Calculated properties

Q: What does transition-state theory with Eckart tunneling on ωB97M-V//ωB97X-D3(BJ) give for the gas-phase protolysis Ir(EtCp)(CO)2 + HCl → IrCl(CO)2 + EtCpH (EtCpH: 1-ethylcyclopentadiene) (remark: this method missed its lab check on rates; a lower saddle may exist)?
A: The log10 of the reaction efficiency k/k_coll at 100 °C in the high-pressure limit is -21.6, the log10 of the reaction efficiency k/k_coll at 200 °C in the high-pressure limit is -18.0, the log10 of the reaction efficiency k/k_coll at 300 °C in the high-pressure limit is -15.6 and the log10 of the reaction efficiency k/k_coll at 400 °C in the high-pressure limit is -14.0.

Q: What does harmonic transition-state theory on optB88-vdW//rev-vdW-DF2 give for the reaction MoO₂Br₂* → MoO₂Br* + Br* on Si-terminated Mo₃Si(110) precovered with 3.7 N(CH₃)₂ per nm² (cell cross-section 1.35 nm^2) (remark: the same calculation in rev-vdW-DF2 missed its lab check on clean surfaces' barriers; the barrier may be too high, as the path starts above the reactants' lowest state; the layer rearranges into a higher form than its reference, and a lower one may exist; the search may have missed a lower arrangement of the layer; may be too fast, as any rise to the separated fragments isn't counted)?
A: The log10 of the reactive sticking probability at 300 °C, assuming no blocking by the layer is 0.0.

Q: What does PBEsol give for the band of the bend of SiH bonded to two Cl and N (mixed with the bend of NH bonded to two Si; the higher in wavenumber of 2 such; one mode per cell) at the reacting site after the step N-H* + SiHCl3 → N-SiHCl2* + HCl on β-Si₃N₄(0001) surface terminated with 6.0 NH₂ and 6.0 NH per nm² (supercell cross-section 1.5 nm²) (remark: not checked against measurements; the product may have lower forms)?
A: The IR intensity per cell with the field normal to the surface is 38 km/mol.

Q: What does HISS give for a Mo_Ti center in tetragonal strontium titanate (I4/mcm) (μ_tot(q = +2) = 0 μB, μ_tot(q = +1) = 1 μB) (remark: depends on the cell's size; may include a distortion of the host itself)?
A: The mass-weighted atomic displacement between the relaxed +2 and +1 charge states is 1.63 amu^½ Å and the largest atom displacement on changing charge state, +2/+1 is 0.09 Å.

Q: What does DD-RSH-CAM give for an Ag_Y center in YAG (YAG) (Ia3̄d) (remark: this charge state isn't settled)?
A: The Ag–O nearest-neighbour bond length for charge +4 is 1.92 Å, the off-centre displacement of the Ag atom at charge +4 is 0.54 Å, the Ag–O nearest-neighbour bond length for charge +3 is 2.09 Å and the off-centre displacement of the Ag atom at charge +3 is 0.47 Å.

Task: estimate the r2SCAN on HSE06 geometries result for a Te_O center in monoclinic zirconia (P2₁/c) (charge -1, spin 1/2, on the O site with 3 Zr at a mean 2.09 Å, about C1 symmetry, nucleus: Zr with 6 O at 2.11 to 2.26 Å and 1 Te at 2.60 Å, with the most spin).
Answer: spin-up minus spin-down electron count in the atom's Voronoi cell 0.357 electrons

Q: What does r2SCAN+rVV10 give for the reaction Si-N + H2S → Si-SH + H-N of one molecule with one Si-N bond in SiOCN glass (H atomic fraction 11%, model stoichiometry Si₄₀O₄₀N₁₈C₁₀H₁₄) (typical-bond average, N = 3) (remark: barely checked against measurements; the glass is a bond-switching model; probably about 0.2 eV too low, to judge by coupled cluster on molecules; at some sites the attacked bond doesn't fully break)?
A: The TS energy (relative to the isolated molecule and bare glass) is 2.13 eV and the barrier to reaction from the molecule's energetically most favourable state beside the bond is 2.61 eV.

Q: What does harmonic transition-state theory on RPBE//rev-vdW-DF2 give for the dissociation of adsorbed CH₃CH₂I into adsorbed C₂H₅ and I on I-precovered Ru(0001) (4.9 I atoms per nm²) (cell cross-section 1.02 nm^2) (remark: any barrier to entering the layer is left out; further bonds break past the saddle)?
A: The log10 of the reactive sticking probability at 300 °C, assuming no blocking by the layer is -12.7.

Task: estimate the result of a mean-field microkinetic model on rev-vdW-DF2 (worse than guessing on published processes) for thermal (plasma-free) ALD of Ir on Ir(100), Ir(CH₂CHCH₂)₃ + H₂O chemistry (doses: 10 Pa for 2 s then 100 Pa for 10 s, with 5 s purges) (remark: this model missed its lab check; the model has no sink for the precursor's carbon, so any that stays limits growth; rests on which adsorbates are assumed to crowd each other; the precursor may go on decomposing, so the real window may end far lower; the film may be impure).
Answer: minimum temperature of the ALD window, scanned from 50 to 400 °C 200 °C

Task: estimate the RPBE result for paired Ni and Si vacancies in orthorhombic nickel monosilicide (Pnma) (remark: the same calculation in r2SCAN missed its lab check on diffusion in compounds; the path runs obliquely to this direction).
Answer: migration barrier along the a axis 0.88 eV and diffusion activation energy Q along the a axis, defect formation plus migration, stoichiometric composition at 300 °C 3.06 eV

Q: What does ωB97M-V//r2SCAN+rVV10 give for the reaction O-H* + AlMe2(OiPr) → O-AlMe(OiPr)* + CH4 (first ligand exchange) on chlorinated α-Al₂O₃ (0001) surface with 5.1 terminal Cl and 5.1 bridging OH groups per square nanometre (periodic surface cell, 1.37 nm²) (remark: r2SCAN+rVV10 missed its lab check on barriers)?
A: The activation barrier relative to the adsorbed state is 1.25 eV, the ΔE‡ measured from the infinitely separated reactants is -0.21 eV, the reverse barrier from the adsorbed products is 2.37 eV and the overall activation energy, largest rise from any state to a later one, with desorption included is 1.25 eV.

Q: What does rev-vdW-DF2 give for the reaction H2* → 2 H* on Al-terminated Al3Ta(110) precovered with 15.8 Ta per nm² (1.4 nm² cell) (remark: not checked against measurements; an adsorbed state may be short-lived; it may split as it lands)?
A: The reaction energy with each species adsorbed separately is -1.82 eV.

Task: estimate the LAK on r2SCAN geometries result for a Zn atom (bonded to 5 O; 3.69 Å from the defect) at an O vacancy holding one H (charge -1; as H on metal; the missing O was bonded to 2 In and 1 Zn; nearest metals In at 1.5 Å, In at 1.8 Å, Zn at 2.1 Å, Ga at 3.3 Å and Zn at 3.5 Å) in amorphous InGaZnO4 of low density (5.24 g/cm³) (remark: such values missed their lab check; a learned potential made the glass; it may ionize in a larger cell; metals trap two of the electrons, and in HSE06 such forms are almost never as stable as charge +1).
Answer: ⁶⁷Zn quadrupolar coupling constant C_Q -27.8 MHz

Q: What does HSE06 ΔSCF on r2SCAN+rVV10 geometries give for a Si atom (in C2H5OSi; bonded to O, and to 3 O of the surface) of the adsorbed product of the step O-H* + (O)2Si(OEt)2* → (O)3Si(OEt)* + EtOH (earlier: Si(OEt)4 binds at O-H and loses OEt as EtOH, then the grafted group loses OEt as EtOH to another O-H) on a-SiO₂ (4.1 OH/nm²) (surface coverage 0.69 nm⁻²) (remark: not checked against measurements; one small patch, and a learned potential made the glass; the surface is metastable, as it has a lower form; the product may have lower forms)?
A: The core-level Si 2p3/2 binding-energy shift (relative to Si bonded to 4 O in gaseous Si(OEt)4) is 1.29 eV.

Task: estimate the r2SCAN+rVV10 result for the reaction Si-O + HBr → Si-Br + H-O of one molecule with one Si-O bond in amorphous MgSiO3 (at one 1.64 Å bond picked for a low transition state, with the attacked Si bonded to 4 O, and the leaving O to 2 Si and 1 Mg at angles of 124° and 130° to the bond, in the product) (remark: a learned potential made the glass; other bonds change too).
Answer: atoms-in-molecules (AIM) charge on the Si undergoing attack 3.09 e, QTAIM charge of the leaving O atom -1.50 e, Bader charge of the molecule-derived Br -0.65 e and Bader effective charge of the H atom that undergoes transfer 0.62 e

Q: What does HSE06 give for an O atom (bonded to 2 Si at 1.64 Å with an angle of 124°; 2.7 Å from the defect's centre; 3.6 Å into the amorphous SiO2 from the interface) at a Si dangling bond (backed by three O) with added OH (charge 0; 4.5 Å into the amorphous SiO2 from the interface) in a stack of Si(110) with an overlayer of SiO₂ (remark: one small model of the interface)?
A: The net charge on O from ground-state IAO population analysis is -0.91 e.

Q: What does HSE06-D3(BJ)//r2SCAN+rVV10 give for the reaction CuH* → Cu vacancy + CuH(g) at a top Cu atom (originally bonded to 3 Cl) on (110) CuCl (1.60 nm^2 surface supercell) (remark: not checked against measurements; the whole slab distorted, so it may not be the real surface)?
A: The etch product desorption energy is 3.47 eV.

Task: estimate the r2SCAN result for N_O-F complex near the a-HfO₂/a-In₂O₃ interface (in the amorphous In₂O₃, 0.6 Å away from interface 1) (remark: one site in one model; includes a wider rearrangement of the stack; its depth differs with its charge; not checked against measurements).
Answer: binding energy of F relative to a free F atom (positive if bound), charge state +1 before and after binding 4.13 eV and binding energy of F relative to a free F atom (positive if bound), charge state 0 before and after binding 3.88 eV

Task: estimate the RPBE result for C1 (CaF2-type) NiSi₂ with Ta substituted on Si sites at the Σ11 (113)[11̄0] symmetric tilt grain boundary (one impurity atom per 0.72 nm²) (remark: not checked against measurements).
Answer: segregation energy from its most stable form, off the lattice sites beside an empty Si site, in bulk NiSi2 (negative if bound) (most stable site) -1.32 eV

Q: What does rev-vdW-DF2 give for atomic Si adsorbed on Si-terminated TaSi2(10-12) precovered with 7.9 Si per nm² (cell cross-section 1.53 nm^2)?
A: The shortest bond from adsorbate Si to surface Si is 2.33 Å and the shortest Si–Ta bond length between adsorbate and surface is 2.86 Å.

Task: estimate the HSE06 on r2SCAN geometries result for an O atom (bonded to 1 In, 1 Ga and 2 Zn; to 1 In, 1 Ga and 1 Zn without the defect; 2.96 Å from the defect) at an O vacancy (charge +2; the missing O was bonded to 1 In and 3 Zn; nearest metals Zn at 2.0 Å, Zn at 2.0 Å, In at 2.4 Å, Zn at 2.5 Å and Zn at 2.9 Å) in amorphous phase of In-Ga-Zn-O with 1:3:6 cation stoichiometry (remark: such values missed their lab check; a learned potential made the glass; the sign means little, as η is near 1).
Answer: NQCC C_Q for ¹⁷O -3.48 MHz

Task: estimate the ωB97X-D3(BJ) result for gaseous Hf(NH2)2Cl2.
Answer: dipole moment 3.26 D

Q: What does ωB97X-D3(BJ) give for the bimolecular gas-phase insertion step SiCl₂ + Nb(CH₃)₃Cl₂ → Nb(SiCl₃)(CH₃)₃Cl?
A: The distance in the product between the formerly bonded Nb and Cl atoms is 4.02 Å, the BO_Mayer(Nb–Cl) of the broken bond in the product is 0.03, the r(Nb–Si) for the bond formed in the product is 2.56 Å, the MBO of the newly formed Nb–Si bond in the product is 0.94, the r(Si–Cl) for the bond formed in the product is 2.06 Å and the MBO of the newly formed Si–Cl bond in the product is 1.16.

Q: What does detailed balance with unit sticking on optB88-vdW//rev-vdW-DF2 give for CO adsorbed on the Si-terminated HfSi(210) surface (b < c < a) (remark: the same calculation in rev-vdW-DF2 missed its lab check on binding energies)?
A: The log10 of the desorption rate constant in s⁻¹ at 200 °C is 2.2, the log10 of the desorption rate constant in s⁻¹ at 300 °C is 4.6 and the log10 of the desorption rate constant in s⁻¹ at 400 °C is 6.3.

Q: What does r2SCAN ΔSCF on r2SCAN+rVV10 geometries give for a C atom (bonded to 3 F and C; C-F 1.34 Å, C-C 1.53 Å) of intact adsorbed hexafluoroacetylacetone (enol) on clean (111) surface of platinum (surface coverage 0.94 nm⁻²) (remark: its lab check passed, but had no case like this)?
A: The C 1s BE (vs. EF, one-point calibration to experiment) is 291.38 eV.

Task: estimate the LAK on r2SCAN geometries result for a Zn atom (bonded to 4 O; 3.47 Å from the defect) at interstitial H (charge +1; as a hydroxyl; nearest metals Zn at 2.3 Å, Zn at 2.4 Å, Zn at 2.5 Å, Zn at 2.8 Å and In at 3.3 Å) in amorphous InZnO_x (In/Zn = 1/3) (remark: such values missed their lab check; a learned potential made the glass; includes a lasting rearrangement of the glass).
Answer: ⁶⁷Zn quadrupolar coupling constant C_Q 26.3 MHz

Task: estimate the r2SCAN+rVV10//rev-vdW-DF2 result for the reaction Ni(tmeda)Cl* → NiCl* + tmeda* on Al-terminated NiAl(100) (tmeda: tetramethylethylenediamine) (remark: this method puts whole depositions too far uphill).
Answer: reaction energy with each species adsorbed separately 0.29 eV

Q: What does r2SCAN on HSE06 geometries give for a Ga_C center in cubic carbon (Fd3̄m) (charge 0, spin 1/2, about C3v symmetry, nucleus: C with 4 C at 1.53 to 1.55 Å, 2.34 Å from the atom with the most spin, mean of 3 alike)?
A: The spin-up minus spin-down electron count in the atom's Voronoi cell is 0.039 electrons.

Task: estimate the rev-vdW-DF2 result for the band of the symmetric P-H stretch of PH2 bonded to Si (one mode per cell) at the reacting site after the step PH3(g) → PH2* + H* (at the two atoms of one dimer (bare Si and bare Si)) on clean Si₀.₇₅Ge₀.₂₅(001) with the 2×1 reconstruction (supercell cross-section 2.4 nm²) (remark: not checked against measurements; the product may have lower forms).
Answer: IR intensity per cell with the field normal to the surface 0.3 km/mol

Q: What does HSE06 give for a nearest-neighbor Ga_Si–Sn_Si pair in silicon (ground-state configuration in each charge state) (remark: the pair may not be bound)?
A: The (0/-1) charge transition level above the VBM at -1.5% hydrostatic volume change is 0.219 eV, the (0/-1) charge transition level above the VBM at +1.5% hydrostatic volume change is 0.226 eV, the charge transition level ε(0/-1) relative to the VBM at -2% biaxial strain in the (001) plane, most favorable defect orientation is 0.169 eV, the charge transition level ε(0/-1) relative to the VBM at +2% biaxial strain in the (001) plane, most favorable defect orientation is 0.096 eV, the ε(0/-1) − E_VBM for the lowest-energy orientation under [110] uniaxial stress at -1% strain is 0.184 eV and the ε(0/-1) − E_VBM for the lowest-energy orientation under [110] uniaxial stress at +1% strain is 0.209 eV.

Task: estimate the ωB97M-V//ωB97X-D3(BJ) result for the product complex of the gas-phase ligand exchange Mo(CH2CHCH2)Cp(CO)2 + TiCl4 → MoCpCl(CO)2 + Ti(CH2CHCH2)Cl3 (singlet) (remark: not checked against measurements).
Answer: enthalpy change from the free reactants at 298 K 22.9 kJ mol⁻¹

Q: What does r2SCAN+rVV10//rev-vdW-DF2 give for the surface reaction CHCHCHCHCHC_ads → CHCCHCHCHC_ads + H_ads on RuAl(110), Al/Ru termination (remark: the same calculation in rev-vdW-DF2 missed its lab check; the slab's lower magnetic state isn't used)?
A: The forward activation barrier from the adsorbed reactant is 0.62 eV.